crystal; symmetry; case; functional; remark; result
NbN; Fm-3m; -; PBEsol; -; N(E) within ~0.2 eV of E_F 0.504 states/eV per atom
PbS2Zn; No. 186; cell parameters taken from PbZnSe2; rVV10; -; conduction-band effective mass 0.36 m₀
N3Nb2Zr; No. 71; (100) biaxial strain, ε = -1.2%; PBE; -; "N(E) within ~0.2 eV of E_F 0.391 states/eV per atom; E_strain 6.177 meV per atom; mean in-plane stress σ_∥ (positive = tensile) -6.944 GPa"
ordered K0.75Rb0.25F; No. 65; -; PBE; -; conduction-band effective mass 0.53 m₀
Al4SSeTe2; No. 156; (0001) biaxial strain, ε = +3%; LDA; -; computed energy band gap 0.66 eV
MoSSe; -; free-standing 2D crystal, biaxially strained in plane by -1%; r²SCAN; without LO-TO splitting; highest Γ-point phonon frequency 429 cm⁻¹
BN; No. 194; +1% biaxial strain in (0001), no Poisson relaxation; GLLB-SC; doubtful; directionally averaged hole effective mass (harmonic mean) 2.022 m₀
BiFeO6Sc2; No. 8; -; PET-OMat-S (machine-learned potential); -; "Hill-averaged shear modulus G_H 23.58 GPa; Hill-averaged Young's modulus 61.68 GPa; ν (Hill average) 0.308; polycrystalline P-wave velocity 4.518 km/s; transverse elastic wave velocity in the polycrystal 2.380 km/s; Debye temperature from elastic constants 302.4 K"
NaCuS; P4/nmm; +1% biaxial strain in the (001) plane; r²SCAN; -; volume per atom 16.9 A^3/atom
ordered Hf0.5Ti0.5Se2; No. 164; -; PBE+D3(BJ); -; "N(E) within ~0.2 eV of E_F 0.202 states/eV per atom; Hill-averaged shear modulus G_H 28.46 GPa; Hill-averaged Young's modulus 68.53 GPa; elastic stiffness c11 113.3 GPa; elastic stiffness c12 22.35 GPa; elastic stiffness c13 12.07 GPa"
ordered PtS0.6Se1.4; No. 8; -; rev-vdW-DF2; -; volume per atom 20.4 A^3/atom
cubic perovskite GeO3Ti; -; -; PBE; doubtful; directionally averaged hole effective mass (harmonic mean) 1.497 m₀